Relaxed structures from a DFT study of Cu on Ge's site at the Lomer edge dislocation in Ge (Fd-3m)

They can include metastable forms and reference structures, such as a clean host or a free molecule. Learned potentials proposed many of the starting structures, and made any amorphous part.

The defect in the dipole's cell (CuGe559, net moment 0.6 μB), relaxed in r2SCAN:
560
Lattice="19.962 -20.1924 -2.0262 19.9653 20.1924 1.9898 0 0 16.0607" pbc="T T T"
Ge 20.046 -18.035 -0.018
Ge 22.15 -16.591 -0.023
Ge 18.166 -16.548 -0.02
Ge 20.491 -12.265 -0.02
Ge 24.5 -12.267 -0.025
Ge 16.591 -12.204 -0.016
Ge 12.661 -12.08 -0.012
Ge 10.64 -10.764 -0.009
Ge 14.665 -10.756 -0.014
Ge 18.563 -10.784 -0.017
Ge 22.5 -10.813 -0.023
Ge 26.569 -10.844 -0.026
Ge 8.646 -6.778 -0.006
Ge 12.648 -6.767 -0.011
Ge 16.537 -6.58 -0.005
Ge 20.404 -6.472 -0.017
Ge 24.434 -6.443 -0.025
Ge 28.566 -6.315 -0.033
Ge 32.659 -6.308 -0.031
Ge 10.643 -5.479 -0.01
Ge 6.778 -5.27 -0.007
Ge 14.513 -5.257 -0.011
Ge 18.377 -5.017 -0.003
Ge 22.346 -5.015 -0.015
Ge 26.418 -4.963 -0.029
Ge 34.816 -4.957 -0.031
Ge 30.612 -4.776 -0.029
Ge 9.399 -1.314 -0.011
Ge 11.892 -1.312 -0.011
Ge 5.637 -0.824 -0.004
Ge 15.658 -0.81 -0.017
Ge 1.605 -0.747 -0.001
Ge 19.709 -0.732 -0.029
Ge 23.718 -0.703 0.003
Ge 37.491 -0.691 -0.034
Ge 27.827 -0.555 -0.022
Ge 33.386 -0.551 -0.03
Ge 19.681 -19.444 1.989
Ge 22.334 -15.155 1.986
Ge 18.355 -15.13 1.989
Ge 20.393 -13.695 1.986
Ge 24.424 -13.735 1.983
Ge 16.517 -13.577 1.991
Ge 10.645 -9.426 1.998
Ge 14.67 -9.413 1.993
Ge 18.568 -9.387 1.99
Ge 22.503 -9.358 1.984
Ge 26.572 -9.339 1.981
Ge 30.609 -9.337 1.978
Ge 8.623 -8.112 2.001
Ge 12.658 -8.1 1.995
Ge 16.597 -7.964 1.993
Ge 20.494 -7.904 1.989
Ge 24.505 -7.909 1.984
Ge 28.588 -7.828 1.98
Ge 10.648 -4.176 1.998
Ge 6.872 -3.907 2.001
Ge 14.43 -3.894 1.996
Ge 18.204 -3.573 2.01
Ge 22.189 -3.564 1.985
Ge 26.291 -3.507 1.972
Ge 34.949 -3.493 1.978
Ge 30.611 -3.239 1.976
Ge 8.874 -2.602 1.996
Ge 12.42 -2.6 1.998
Ge 5.191 -2.222 2.004
Ge 16.103 -2.2 1.994
Ge 20.104 -2.074 2.019
Ge 24.132 -2.101 2.026
Ge 37.146 -2.11 1.973
Ge 28.253 -1.975 1.982
Ge 32.977 -1.97 1.977
Ge 8.274 1.971 2.001
Ge 13.008 1.976 1.994
Ge 4.105 2.112 2.005
Ge 17.173 2.14 1.989
Ge 25.141 2.19 2.009
Ge 36.058 2.224 1.975
Ge 28.828 2.6 1.981
Ge 32.378 2.606 1.98
Ge 10.641 3.241 1.997
Ge 6.301 3.496 2
Ge 14.974 3.503 1.991
Ge 23.014 3.533 2.03
Ge 19.116 3.596 1.976
Ge 26.814 3.889 1.988
Ge 34.379 3.911 1.975
Ge 30.6 4.177 1.98
Ge 8.619 7.829 1.998
Ge 12.667 7.827 1.996
Ge 16.744 7.917 1.995
Ge 20.756 7.904 1.996
Ge 24.651 7.961 1.993
Ge 28.592 8.101 1.984
Ge 10.645 9.335 1.997
Ge 14.68 9.345 1.996
Ge 18.749 9.361 1.994
Ge 22.682 9.387 1.99
Ge 26.578 9.412 1.988
Ge 24.733 13.578 1.987
Ge 16.826 13.738 1.995
Ge 20.857 13.697 1.993
Ge 22.894 15.131 1.989
Ge 18.916 15.158 1.992
Ge 21.105 2.016 2.102
Ge 20.046 -18.035 3.997
Ge 22.15 -16.591 3.993
Ge 18.166 -16.549 3.995
Ge 20.492 -12.266 3.994
Ge 24.501 -12.267 3.99
Ge 16.591 -12.204 3.999
Ge 12.661 -12.081 4.002
Ge 10.64 -10.765 4.004
Ge 14.665 -10.757 3.999
Ge 18.563 -10.785 3.996
Ge 22.5 -10.813 3.991
Ge 26.57 -10.844 3.989
Ge 8.644 -6.778 4.007
Ge 12.646 -6.768 4.002
Ge 16.533 -6.585 3.998
Ge 20.407 -6.469 3.993
Ge 24.433 -6.438 3.99
Ge 28.564 -6.312 3.988
Ge 32.658 -6.306 3.985
Ge 10.642 -5.479 4.005
Ge 6.778 -5.27 4.008
Ge 14.512 -5.258 4.001
Ge 18.372 -5.025 3.994
Ge 22.346 -5.008 3.992
Ge 26.418 -4.956 3.99
Ge 34.816 -4.957 3.985
Ge 30.612 -4.773 3.987
Ge 9.401 -1.313 4.004
Ge 11.895 -1.311 4.006
Ge 5.637 -0.824 4.012
Ge 15.662 -0.803 3.999
Ge 1.605 -0.747 4.015
Ge 23.642 -0.688 3.991
Ge 37.492 -0.691 3.982
Ge 19.774 -0.551 3.99
Ge 27.84 -0.563 3.989
Ge 33.386 -0.551 3.985
Ge 7.865 0.553 4.008
Ge 13.423 0.563 4.002
Ge 3.76 0.693 4.012
Ge 17.533 0.732 3.998
Cu 21.73 0.733 3.998
Ge 25.589 0.755 3.993
Ge 35.614 0.825 3.981
Ge 29.365 1.307 3.985
Ge 31.855 1.319 3.988
Ge 10.642 4.777 4.005
Ge 6.434 4.959 4.008
Ge 14.847 4.96 4.002
Ge 18.902 5.012 3.999
Ge 22.875 5.011 3.999
Ge 26.737 5.257 3.991
Ge 34.472 5.271 3.985
Ge 30.607 5.48 3.987
Ge 8.592 6.31 4.006
Ge 12.693 6.31 4.004
Ge 16.825 6.449 4.002
Ge 20.847 6.467 3.999
Ge 24.711 6.577 3.995
Ge 28.602 6.768 3.99
Ge 32.605 6.779 3.984
Ge 14.68 10.849 4.003
Ge 18.75 10.816 4.001
Ge 22.686 10.786 3.996
Ge 26.583 10.757 3.994
Ge 24.658 12.205 3.994
Ge 16.75 12.27 4.002
Ge 20.758 12.267 3.999
Ge 12.67 12.367 4.004
Ge 23.084 16.55 3.998
Ge 19.1 16.593 4.001
Ge 21.204 18.037 3.996
Ge 21.099 2.018 5.89
Ge 19.68 -19.444 6.004
Ge 22.334 -15.155 6.001
Ge 18.355 -15.13 6.004
Ge 20.393 -13.695 6.001
Ge 24.424 -13.735 5.998
Ge 16.517 -13.577 6.006
Ge 10.644 -9.427 6.012
Ge 14.67 -9.413 6.005
Ge 18.568 -9.387 6.003
Ge 22.503 -9.358 5.998
Ge 26.572 -9.339 5.996
Ge 30.609 -9.336 5.995
Ge 8.624 -8.112 6.014
Ge 12.658 -8.101 6.008
Ge 16.598 -7.964 6.001
Ge 20.494 -7.904 5.998
Ge 24.506 -7.909 5.995
Ge 28.588 -7.827 5.996
Ge 10.646 -4.177 6.013
Ge 6.87 -3.908 6.016
Ge 14.428 -3.895 6.007
Ge 18.203 -3.57 5.974
Ge 22.188 -3.563 5.995
Ge 26.29 -3.506 6.005
Ge 34.949 -3.492 5.993
Ge 30.611 -3.238 5.997
Ge 8.873 -2.602 6.011
Ge 12.419 -2.601 6.014
Ge 5.191 -2.222 6.019
Ge 16.101 -2.2 6.003
Ge 20.105 -2.07 5.967
Ge 24.13 -2.099 5.959
Ge 37.146 -2.11 5.989
Ge 28.253 -1.975 5.996
Ge 32.977 -1.97 5.992
Ge 8.274 1.971 6.016
Ge 13.009 1.976 6.011
Ge 4.105 2.112 6.02
Ge 17.174 2.139 6.006
Ge 25.137 2.19 5.977
Ge 36.058 2.223 5.99
Ge 28.826 2.599 5.989
Ge 32.377 2.606 5.997
Ge 10.642 3.241 6.013
Ge 6.302 3.496 6.015
Ge 14.975 3.502 6.014
Ge 23.008 3.534 5.972
Ge 19.115 3.599 6.026
Ge 26.81 3.887 5.993
Ge 34.379 3.91 5.992
Ge 30.599 4.176 5.993
Ge 8.619 7.829 6.014
Ge 12.667 7.828 6.012
Ge 16.744 7.918 6.008
Ge 20.755 7.905 6.001
Ge 24.65 7.961 5.997
Ge 28.591 8.101 5.996
Ge 10.645 9.336 6.013
Ge 14.68 9.346 6.011
Ge 18.749 9.362 6.009
Ge 22.682 9.387 6.002
Ge 26.577 9.411 5.999
Ge 24.733 13.579 6.001
Ge 16.826 13.739 6.01
Ge 20.856 13.697 6.007
Ge 22.894 15.131 6.004
Ge 18.916 15.158 6.008
Ge 20.046 -18.035 8.013
Ge 22.151 -16.591 8.008
Ge 18.166 -16.548 8.011
Ge 20.491 -12.266 8.009
Ge 24.5 -12.267 8.005
Ge 16.591 -12.204 8.014
Ge 12.66 -12.081 8.016
Ge 10.639 -10.765 8.018
Ge 14.665 -10.756 8.011
Ge 18.563 -10.784 8.01
Ge 22.5 -10.813 8.005
Ge 26.569 -10.844 8.004
Ge 8.643 -6.782 8.023
Ge 12.646 -6.769 8.016
Ge 16.537 -6.579 7.999
Ge 20.403 -6.471 8.002
Ge 24.434 -6.442 8.003
Ge 28.565 -6.313 8.008
Ge 32.659 -6.306 8.002
Ge 10.641 -5.481 8.02
Ge 6.778 -5.271 8.023
Ge 14.512 -5.258 8.014
Ge 18.378 -5.015 7.99
Ge 22.345 -5.014 7.999
Ge 26.417 -4.962 8.007
Ge 34.816 -4.956 8
Ge 30.612 -4.775 8.002
Ge 9.398 -1.314 8.02
Ge 11.891 -1.312 8.021
Ge 5.637 -0.824 8.027
Ge 15.657 -0.809 8.014
Ge 1.604 -0.747 8.03
Ge 19.707 -0.733 8.014
Ge 23.717 -0.703 7.982
Ge 37.491 -0.691 7.997
Ge 27.826 -0.555 8
Ge 33.385 -0.551 7.999
Ge 7.864 0.553 8.024
Ge 13.422 0.557 8.017
Ge 3.759 0.692 8.027
Ge 17.538 0.703 8.004
Ge 21.579 0.79 7.993
Ge 25.592 0.817 8
Ge 35.613 0.825 7.997
Ge 29.358 1.314 8
Ge 31.85 1.316 8.002
Ge 10.642 4.778 8.022
Ge 6.434 4.959 8.023
Ge 14.846 4.963 8.019
Ge 18.895 5.039 8.016
Ge 22.867 5.007 7.983
Ge 26.735 5.256 7.998
Ge 34.472 5.272 8
Ge 30.606 5.479 8
Ge 8.592 6.31 8.022
Ge 12.692 6.311 8.022
Ge 16.815 6.462 8.023
Ge 20.85 6.476 8.011
Ge 24.707 6.573 7.994
Ge 28.6 6.767 8.002
Ge 32.603 6.779 7.998
Ge 14.68 10.85 8.018
Ge 18.749 10.817 8.015
Ge 22.686 10.786 8.008
Ge 26.583 10.757 8.005
Ge 24.658 12.206 8.008
Ge 16.75 12.271 8.017
Ge 20.759 12.268 8.013
Ge 12.67 12.368 8.02
Ge 23.083 16.55 8.013
Ge 19.1 16.593 8.016
Ge 21.204 18.037 8.011
Ge 19.68 -19.444 10.02
Ge 22.334 -15.155 10.016
Ge 18.355 -15.129 10.02
Ge 20.393 -13.694 10.016
Ge 24.424 -13.735 10.013
Ge 16.517 -13.575 10.021
Ge 10.643 -9.428 10.027
Ge 14.671 -9.41 10.016
Ge 18.566 -9.386 10.016
Ge 22.502 -9.359 10.012
Ge 26.571 -9.339 10.012
Ge 30.609 -9.336 10.012
Ge 8.62 -8.117 10.03
Ge 12.658 -8.1 10.023
Ge 16.6 -7.958 10.011
Ge 20.493 -7.904 10.012
Ge 24.504 -7.911 10.011
Ge 28.588 -7.829 10.013
Ge 10.642 -4.178 10.028
Ge 6.869 -3.909 10.031
Ge 14.423 -3.899 10.024
Ge 18.176 -3.628 10.014
Ge 22.162 -3.592 10.013
Ge 26.269 -3.494 10.009
Ge 34.947 -3.493 10.008
Ge 30.605 -3.238 10.01
Ge 8.87 -2.602 10.027
Ge 12.415 -2.604 10.028
Ge 5.19 -2.222 10.034
Ge 16.1 -2.211 10.019
Ge 20.056 -2.147 10.018
Ge 24.075 -2.1 10.005
Ge 37.144 -2.11 10.004
Ge 28.237 -1.966 10.01
Ge 32.974 -1.968 10.007
Ge 8.275 1.971 10.031
Ge 13.015 1.972 10.025
Ge 4.105 2.112 10.035
Ge 17.185 2.111 10.017
Ge 21.194 2.149 10.024
Ge 25.148 2.213 10.009
Ge 36.059 2.224 10.005
Ge 28.833 2.605 10.007
Ge 32.378 2.604 10.01
Ge 10.644 3.24 10.028
Ge 6.302 3.496 10.03
Ge 14.986 3.496 10.024
Ge 19.097 3.605 10.022
Ge 23.071 3.632 10.019
Ge 26.825 3.902 10.011
Ge 34.379 3.91 10.007
Ge 30.606 4.179 10.01
Ge 8.619 7.83 10.03
Ge 12.667 7.829 10.029
Ge 16.74 7.925 10.027
Ge 20.758 7.91 10.017
Ge 24.648 7.959 10.006
Ge 28.591 8.1 10.01
Ge 10.645 9.337 10.03
Ge 14.677 9.351 10.029
Ge 18.748 9.365 10.023
Ge 22.684 9.39 10.016
Ge 26.576 9.409 10.009
Ge 24.732 13.577 10.016
Ge 16.827 13.739 10.025
Ge 20.857 13.697 10.022
Ge 22.894 15.131 10.019
Ge 18.916 15.158 10.023
Ge 20.046 -18.035 12.028
Ge 22.15 -16.591 12.023
Ge 18.166 -16.548 12.026
Ge 20.49 -12.264 12.025
Ge 24.499 -12.267 12.02
Ge 16.591 -12.201 12.029
Ge 12.664 -12.076 12.033
Ge 10.641 -10.763 12.036
Ge 18.563 -10.781 12.026
Ge 22.499 -10.812 12.021
Ge 26.569 -10.845 12.019
Ge 14.67 -10.748 12.029
Ge 8.641 -6.782 12.038
Ge 12.643 -6.77 12.032
Ge 16.524 -6.599 12.027
Ge 20.4 -6.481 12.023
Ge 24.431 -6.447 12.02
Ge 28.558 -6.308 12.018
Ge 32.656 -6.305 12.017
Ge 10.639 -5.482 12.034
Ge 6.777 -5.272 12.037
Ge 14.509 -5.261 12.031
Ge 18.361 -5.048 12.024
Ge 22.342 -5.025 12.023
Ge 26.404 -4.952 12.02
Ge 34.815 -4.956 12.015
Ge 30.607 -4.773 12.018
Ge 9.398 -1.314 12.035
Ge 11.891 -1.313 12.035
Ge 5.637 -0.824 12.042
Ge 15.656 -0.818 12.029
Ge 1.605 -0.747 12.045
Ge 19.691 -0.743 12.023
Ge 23.726 -0.696 12.023
Ge 37.491 -0.691 12.012
Ge 27.826 -0.553 12.02
Ge 33.385 -0.551 12.015
Ge 7.864 0.553 12.039
Ge 13.424 0.555 12.032
Ge 3.759 0.692 12.042
Ge 17.532 0.699 12.027
Ge 21.574 0.752 12.027
Ge 25.597 0.826 12.023
Ge 35.613 0.826 12.012
Ge 29.358 1.316 12.016
Ge 31.851 1.317 12.018
Ge 10.644 4.777 12.036
Ge 6.435 4.959 12.039
Ge 14.852 4.956 12.032
Ge 18.907 5.034 12.029
Ge 22.891 5.053 12.028
Ge 26.741 5.262 12.02
Ge 34.473 5.272 12.015
Ge 30.611 5.482 12.018
Ge 8.592 6.309 12.037
Ge 12.696 6.308 12.034
Ge 16.82 6.457 12.032
Ge 20.852 6.486 12.029
Ge 24.728 6.602 12.026
Ge 28.607 6.772 12.02
Ge 32.608 6.783 12.015
Ge 26.578 10.747 12.024
Ge 18.751 10.817 12.032
Ge 22.687 10.785 12.027
Ge 14.677 10.854 12.034
Ge 24.659 12.204 12.023
Ge 16.75 12.271 12.033
Ge 20.759 12.267 12.029
Ge 12.668 12.37 12.035
Ge 23.083 16.549 12.028
Ge 19.099 16.593 12.031
Ge 21.203 18.037 12.026
Ge 19.681 -19.444 14.035
Ge 22.333 -15.155 14.031
Ge 18.355 -15.129 14.035
Ge 20.393 -13.694 14.031
Ge 24.423 -13.735 14.028
Ge 16.517 -13.574 14.036
Ge 10.646 -9.426 14.045
Ge 14.672 -9.409 14.042
Ge 18.566 -9.386 14.037
Ge 22.502 -9.36 14.03
Ge 26.572 -9.34 14.026
Ge 30.61 -9.338 14.022
Ge 8.624 -8.111 14.047
Ge 12.659 -8.099 14.041
Ge 16.6 -7.959 14.044
Ge 20.493 -7.904 14.036
Ge 24.504 -7.912 14.03
Ge 28.589 -7.83 14.023
Ge 10.643 -4.178 14.042
Ge 6.869 -3.909 14.046
Ge 14.424 -3.899 14.04
Ge 18.177 -3.628 14.033
Ge 22.162 -3.592 14.03
Ge 26.27 -3.495 14.029
Ge 34.947 -3.493 14.023
Ge 30.605 -3.238 14.025
Ge 8.87 -2.602 14.042
Ge 12.416 -2.604 14.043
Ge 5.19 -2.222 14.049
Ge 16.1 -2.211 14.038
Ge 20.056 -2.147 14.031
Ge 24.076 -2.1 14.042
Ge 37.144 -2.11 14.019
Ge 28.237 -1.966 14.029
Ge 32.975 -1.968 14.022
Ge 8.275 1.971 14.046
Ge 13.015 1.971 14.04
Ge 17.185 2.111 14.038
Ge 21.195 2.149 14.028
Ge 25.149 2.213 14.037
Ge 36.059 2.224 14.02
Ge 28.833 2.605 14.025
Ge 32.378 2.604 14.027
Ge 10.644 3.24 14.043
Ge 6.302 3.495 14.046
Ge 14.986 3.496 14.041
Ge 19.098 3.605 14.038
Ge 23.073 3.632 14.04
Ge 26.826 3.902 14.03
Ge 34.379 3.91 14.022
Ge 30.606 4.18 14.025
Ge 8.619 7.829 14.044
Ge 12.668 7.827 14.041
Ge 16.742 7.924 14.038
Ge 20.759 7.909 14.041
Ge 24.648 7.957 14.045
Ge 28.592 8.101 14.03
Ge 10.646 9.334 14.042
Ge 14.678 9.349 14.039
Ge 18.749 9.364 14.04
Ge 22.686 9.39 14.036
Ge 26.577 9.409 14.038
Ge 24.732 13.577 14.032
Ge 16.826 13.739 14.041
Ge 20.856 13.696 14.038
Ge 22.894 15.13 14.034
Ge 18.916 15.158 14.038
Ge 4.105 2.112 14.05
Ge 13.423 0.557 16.048
Ge 25.593 0.817 16.047
Ge 35.613 0.826 16.027
Ge 29.359 1.314 16.032
Ge 31.851 1.317 16.034
Ge 10.642 4.778 16.05
Ge 14.846 4.963 16.046
Ge 18.897 5.037 16.044
Ge 26.736 5.256 16.042
Ge 34.472 5.273 16.029
Ge 30.607 5.481 16.033
Ge 12.692 6.31 16.047
Ge 16.817 6.459 16.042
Ge 20.852 6.475 16.049
Ge 28.602 6.769 16.038
Ge 32.605 6.782 16.029
Ge 14.68 10.848 16.048
Ge 18.75 10.817 16.049
Ge 22.687 10.786 16.045
Ge 26.584 10.757 16.043
Ge 24.658 12.205 16.04
Ge 16.75 12.27 16.048
Ge 20.758 12.268 16.044
Ge 12.67 12.366 16.049
Ge 23.083 16.549 16.043
Ge 19.099 16.592 16.047
Ge 21.203 18.037 16.041
Ge 7.864 0.553 16.054
Ge 3.759 0.692 16.057
Ge 17.539 0.704 16.053
Ge 21.581 0.79 16.062
Ge 6.434 4.959 16.053
Ge 22.868 5.004 16.076
Ge 8.591 6.309 16.051
Ge 24.709 6.573 16.058
